{"compound": "GeHf2", "space_group": "No. 140", "system": "(101) slab, 8.2 Å film", "method": "DFT (PBEsol)", "nearest-neighbor distance averaged over all atoms [Å]": 2.746, "distance between the top and bottom atomic planes of the slab [Å]": 6.595, "min. internuclear distance [Å]": 2.645}
{"compound": "Ag4CsSe3", "space_group": "No. 123", "method": "DFT-LDA", "mean density of states in a window of roughly ±0.4 eV centred on EF [states/eV per atom]": 0.380}
{"compound": "Sn2F3I", "space_group": "Cmcm", "system": "(110) surface, 4.1 Å film", "method": "DFT (PBEsol)", "calculated energy band gap [eV]": 2.7}
{"compound": "AgCuIn4", "space_group": "I422", "system": "neutral Cu-on-In antisite, 24-atom cell", "method": "DFT-LDA", "mean density of states in a window of roughly ±0.4 eV centred on EF [states/eV per atom]": 0.405}